crystal  space group  system  method  remark  result  expt.
Zn2PI  R-3m  -  PBEsol  -  formation energy -0.18 eV per atom  -
BiCs3  P63/mmc, #194  -  revTPSS  doubtful: the average over energy may be far from the value at the Fermi level itself, and can even change the other way  density of electronic states g(E) within roughly 0.2 eV on either side of the Fermi level 0.267 states/eV per atom  -
CoAuF3  R-3c, #167  -  r2SCAN  -  largest atomic spin magnetic moment 2.790 Bohr magnetons  -
Sc2FeO3S  P-6m2  spins alternating (0001) planes  PBEsol  -  theoretical density 3.751 g/cm^3; mean nearest-neighbor separation 2.079 Å  -
AlNiF5  Immm, #71  -  PBEsol  -  theoretical density 3.802 g/cm^3; mean nearest-neighbor separation 1.807 Å; lattice constant a 3.494 Å; b 6.128 Å; c-axis lattice parameter 7.371 Å; mean distance between the nickel site and the 2 closest atoms 1.900 Å  -
TaTiBa2O6  P4/mmm, #123  -  PBE  -  density of electronic states g(E) within roughly 0.2 eV on either side of the Fermi level 0.226 states/eV per atom; isotropic shear modulus μ (Hill approximation) 100.9 GPa; Young's modulus E in the Hill approximation 249.6 GPa; C11 288.0 GPa; C12 79.12 GPa; C13 95.35 GPa  -
NiSe  -  sheet, +4% biaxial strain in its plane  PBEsol  -  density of electronic states g(E) within roughly 0.2 eV on either side of the Fermi level 1.089 states/eV per atom; E(ε) − E(0) 11.85 meV atom⁻¹; avg. in-plane σ_2D (tension > 0) 1.532 N/m  -
PtRuPd2Si8  Pmm2, #25  -  PET-OMat-S (machine-learned potential)  -  lowest ω_opt(Γ) (< 0 if imaginary) 45.74 cm-1  -
NbTaP2  Imm2, #44  -  PW91  -  volume per atom 16.0 Å3/atom  -
anhydrite (CaSO4)  -  biaxially strained by -4.5% in the (010) plane, cell otherwise fixed  PBEsol  -  static dielectric constant κ 6.6  unstrained CaSO4 (anhydrite, Cmcm): static permittivity 6.3
L10 NiPd  P4/mmm, #123  -  LDA  -  total magnetic moment per atom 0.51 μ_B/atom  -
SnTaCa2O6  P4/mmm, #123  -  LDA  -  lattice constant a 5.643 Å; c-axis lattice parameter 3.976 Å; theoretical density 6.242 g/cm^3; mean nearest-neighbor separation 2.151 Å; minimum first-shell coordination distance d_min of Ta 1.984 Å; longest center-to-vertex distance in the Ta coordination polyhedron 1.988 Å  -